Simulation summary

| Crystal | Case | Functional | Remark | Result |
|---|---|---|---|---|
| B in place of Si at the interface of WSi2(110) on Si(111) | 1.95×10¹⁴ per cm² | hybrid DFT (HSE06) | the contact is strongly strained; a lone dopant may differ; an idealized interface; the same calculation in r2SCAN failed its lab check | energy relative to the main interface site (in place of Si, in the interior of Si) 1.59 eV; energy relative to the main interface site (in place of Si, in the third atomic layer of Si) 1.01 eV; energy relative to the main interface site (in place of Si, in the first atomic layer of WSi2) 0.00 eV; energy relative to the main interface site (in place of Si, in the interior of WSi2) 1.62 eV |
| C_Si at the NiSi(101)/Si(111) interface | 1.95×10¹⁴ per cm² | DFT (r2SCAN) | another sort of site lies lower; a lone dopant may differ; an idealized interface; this method failed its lab check | electron barrier 0.59 eV; hole barrier 0.19 eV |